Computed values

NbOI2-structured NbOI2 in the monolayer limit, under +4% uniaxial strain along the halogen-bridged direction, M–O chain axis clamped, relaxed from polar starting geometry | r2SCAN+rVV10 (remark: not checked against measurements) | minimum bond length d(Nb–O) for Nb in 6-fold coordination: 1.84 Å | longest Nb–O bond distance at the 6-coordinate Nb site: 2.05 Å | minimum bond length d(Nb–I) for Nb in 6-fold coordination: 2.78 Å | longest Nb–I bond distance at the 6-coordinate Nb site: 2.93 Å